Simulation summary

interstitial H defect in a metal/orthorhombic Hf0.5Zr0.5O2/metal sandwich with W(001) as both electrodes, electrode side of interface 1, 3.0 Å from the interface, 7.5×10¹³ /cm²
functional: hybrid DFT (HSE06)
remark: one site in one model; only its sign was checked against measurements
ΔΦ_B,n (> 0 when the effective work function increases): 0.00 eV

organosilicate glass (SiCOH) with CH3/Si = 1 (Si22C22O33H66 model), reaction Si-CH3 + HCl → Si-Cl + CH4 of one molecule with one Si-CH3 bond, before exposure to the molecule, at one typical 1.84 Å bond joining the target Si (neighbors: 3 O, 1 C) to the leaving C (neighbors: 3 H, 1 Si, angles to this bond 110°, 111° and 112°)
functional: r²SCAN+rVV10
remark: the glass is a bond-switching model
net Bader charge of the silicon atom under attack: 3.17 e
Bader charge of the leaving carbon: -0.76 e

interstitial H in amorphous In-Ga-Zn-O with an In:Ga:Zn atomic ratio of 1:4:1, sample #4, 174 atoms
functional: DD-PBE0
remark: a learned potential made the glass; not checked against measurements
(+1/-1) transition level below the conduction band minimum (most stable site for each charge state, hydride only for charge -1): -0.35 eV
CTL (+1/-1) depth from the CBM, most stable site at each charge: 0.12 eV

GaP (gallium monophosphide) [F-43m], Mn substituting for Ga at the (111) coherent twin boundary, rotation-type twin, total supercell charge -1
functional: DFT (r2SCAN)
magnetic moment of Mn at the site nearest the fault plane: 4.26 Bohr magnetons
magnetic moment of the manganese atom at a site remote from the fault plane: 4.26 Bohr magnetons

OH-terminated α-cristobalite SiO2(101) with 4.9 single Si-OH groups per nm², band of the antisymmetric C-H stretch of CH3 bonded to N (the higher in wavenumber of 2 such; 2 modes per cell) at the reacting site after the step O-H* + SiMe2(NMe2)2 → O-SiMe2(NMe2)* + HNMe2, supercell cross-section 1.6 nm²
functional: r²SCAN+rVV10
remark: such values missed their lab check in r2SCAN+rVV10; the product may have lower forms
harmonic vibrational frequency of the band's lowest mode: 3106 cm⁻¹
highest harmonic normal-mode frequency within the band: 3115 cm⁻¹

pristine Cu(111), bis(ethylcyclopentadienyl)ruthenium adsorbed on a full inhibitor layer of 1-octanethiol (bound by OctSH → C8H17S* + ½ H2; 6.1 per nm²), 1.48 nm² supercell, gas pressure 10 Pa
functional: transition-state theory on rev-vdW-DF2//r²SCAN+rVV10
remark: not checked against measurements; with estimated vibrations
log10(θ) at adsorption-desorption equilibrium for the intact molecule, 250 °C, reactions ignored: -11.0

amorphous InGaZnO4, In atom (bonded to 5 O; 3.02 Å from the defect) at interstitial H (charge -1; as a hydroxyl; nearest metals Ga at 2.2 Å, Ga at 2.5 Å, Ga at 2.7 Å, Zn at 2.8 Å and In at 3.0 Å)
functional: DFT (r2SCAN)
remark: such values missed their lab check, which had only other elements; a learned potential made the glass; metals trap two of the electrons, and in HSE06 such forms are almost never as stable as charge +1; includes a lasting rearrangement of the glass
¹¹⁵In quadrupolar coupling constant C_Q: 224 MHz
electric field gradient asymmetry parameter: 0.85

aqueous [MoO3(C2H3O2)]⁻, tetrahedral, singlet, ligand bound by 1 carboxyl O; ligand, in any protonation state: acetate
functional: ωB97M-V/SMD//B3LYP-D4 with no outer waters
highest occupied orbital eigenvalue ε_H: -10.575 eV
energy of the lowest unoccupied molecular orbital (which may be diffuse): 0.735 eV
continuum solvation energy: -264.2 kJ/mol
dipole moment about the center of mass: 7.96 D